{"formula": "GaAl2Sb3(010) surface", "sg": "Imm2, orthorhombic", "case": "film 6.5 angstroms in thickness", "xc": "SevenNet-0+D3(BJ) (machine-learned potential)", "surface energy [J/m²]": 0.7}